r2SCAN+rVV10 predicts that the reaction ZrCl4 → ZrCl3* + Cl* at a full inhibitor layer of aniline (bound by aniline → C6H6N* + ½ H2; 4.5 per nm²) on TiN (100), bare (1.78 nm² cell) (remark: not checked against measurements; other bonds change too; the inhibitors move aside, over an unknown barrier; the top may be a constrained point on the way into the layer) has a transition-state level, with the zero of energy at the separated reactants of 1.14 eV and a transition-state destabilization by the inhibitor (positive if raised), inhibited minus uninhibited surface at their respective best sites of 3.51 eV.
HSE06-D3(BJ)//r2SCAN+rVV10 gives the reaction [C8H17O3P]H* + Hf(NMe2)4 → [C8H17O3P]Hf(NMe2)3* + HNMe2 (Hf(NMe2)4 = tetrakis(dimethylamido)hafnium) at a full inhibitor layer of octylphosphonic acid (bound by OctPO3H2 + OH* → PC8H17O3* + H* + H2O; 5.0 per nm²), less one molecule per cell, on amorphous HfO2 surface bearing 6.7 OH groups per nm² (1.19 nm² cell) (remark: not checked against measurements; from a constrained structure, not a true saddle; one patch of a glass that a learned potential made; the reference layer relaxed to a lower form) a transition-state level, with the zero of energy at the separated reactants of 3.98 eV and an energy barrier with respect to the adsorbed state of 4.73 eV.
r2SCAN+rVV10 gives the reaction [C8H20NSi]* + Hf(NMe2)4 → NMe2* + [C8H20NSi]Hf(NMe2)3* (Hf(NMe2)4 = tetrakis(dimethylamido)hafnium) at a full inhibitor layer of (tert-butyl)(dimethylamino)dimethylsilane (bound by SiMe2(tBu)(NMe2) → SiC8H20N* + ½ H2; 2.0 per nm²) on bare tungsten(110) (1.48 nm² cell) (remark: not checked against measurements; from a constrained structure, not a true saddle) a transition-state level, with the zero of energy at the separated reactants of 3.19 eV and an energy barrier with respect to the adsorbed state of 3.94 eV.
optB88-vdW//r2SCAN+rVV10 gives the reaction [C6H5N]H* + Hf(NMe2)4 → [C6H5N]Hf(NMe2)3* + HNMe2 (Hf(NMe2)4 = tetrakis(dimethylamido)hafnium) at a full inhibitor layer of aniline (bound by aniline → C6H6N* + ½ H2; 4.0 per nm²) on Ru(0001), with a quarter layer of O in hcp hollows (2×2) (1.76 nm² cell) (remark: not checked against measurements; from a constrained structure, not a true saddle) a transition-state level, with the zero of energy at the separated reactants of 3.34 eV and an energy barrier with respect to the adsorbed state of 4.22 eV.
rev-vdW-DF2//r2SCAN+rVV10 predicts that the reaction O-[C3H9Si]* + Y(MeCp)3 → O-Y(MeCp)2* + [C3H9Si]MeCp (Y(MeCp)3 = tris(methylcyclopentadienyl)yttrium) at a full inhibitor layer of (dimethylamino)trimethylsilane (bound by SiMe3(NMe2) + H* → SiC3H9* + C2H7N; 2.8 per nm²), less one molecule per cell, on amorphous SiO2 surface bearing 4.1 OH groups per nm² (1.45 nm² cell) (remark: not checked against measurements; a higher saddle may lie on the way; from a constrained structure, not a true saddle; one patch of a glass that a learned potential made; the slab has a lower form) has a transition-state level, with the zero of energy at the separated reactants of 2.52 eV and an energy barrier with respect to the adsorbed state of 3.38 eV.
optB88-vdW//r2SCAN+rVV10 gives the reaction [C4H7O2]* + HfCl4 → Cl* + [C4H7O2]HfCl3* at a full inhibitor layer of butanoic acid (bound by nPrCOOH → C4H7O2* + ½ H2; 6.1 per nm²) on bare copper(111) (1.48 nm² cell) (remark: not checked against measurements; the top may be a constrained point on the way into the layer) a transition-state level, with the zero of energy at the separated reactants of 1.30 eV.
rev-vdW-DF2//r2SCAN+rVV10 gives the reaction HfCl4 → HfCl3* + Cl* at a full inhibitor layer of (dimethylamino)trimethylsilane (bound by SiMe3(NMe2) → SiC3H9* + C2H6N*; 1.1 per nm²), less one molecule per cell, on Mo(110) surface covered by half a monolayer of oxygen on triply coordinated sites in a (2×1) pattern (1.82 nm² cell) (remark: not checked against measurements; from a constrained structure, not a true saddle) a transition-state level, with the zero of energy at the separated reactants of -2.36 eV.
HSE06-D3(BJ)//r2SCAN+rVV10 predicts that the reaction Ru(PhEt)(Et-chd) → Ru(PhEt)* + Et-chd (Ru(PhEt)(Et-chd) = (1-ethyl-1,4-cyclohexadiene)(ethylbenzene)ruthenium) on native cobalt oxide, modelled as wurtzite CoO(0001) with 5.7 bridging OH/nm² (1.40 nm² cell) (remark: r2SCAN+rVV10 missed its lab check on barriers; a lower path may exist) has a transition-state level, with the zero of energy at the separated reactants of 0.41 eV.